DFT results

tetragonal InGa₃Al₂N₆ (space group P4̄m2, No. 115), -0.75% (110) biaxial strain / DFT-PBE / atomic volume: 12 Å³/atom
HfCr2Pd9 (space group I4/mmm) / DFT-PBE / ΔHf: -0.3 eV per atom
monoclinic Mg₂CdZnTe₄ (space group Pm, No. 6) / PBE+D3+SOC (remark: doubtful: it includes the strain energy of another functional's geometry) / ΔHf: -0.5 eV per atom
tetragonal Mo₄N₃ (space group I4/mmm, No. 139) / PET-OMat-S (machine-learned potential) / lowest Γ-point phonon frequency excluding acoustic modes (imaginary reported as negative): -219.1 cm-1